DFT results

| Formula | System | Theory | Remark | Ga 2p3/2 core ionization energy (relative to the vacuum level of the surface with no adsorbate, calibrated using one experimental peak) [eV] |
|---|---|---|---|---|
| clean GaN(10-10) slab | surface Ga atom (bonded to 4 N, and to Al of the adsorbate; 1.1 Å below the adsorbate-free surface's top heavy atom) beside reacted AlMe2(OiPr) (split into C4H10AlO (on Ga and N) and CH3 (on Ga)), coverage 1.01 × 10¹⁴ cm⁻² | r2SCAN ΔSCF on r2SCAN+rVV10 geometries | its lab check passed, but had no case like this; its calibration, in a metal, may not carry over; other products may be lower | 1121.75 |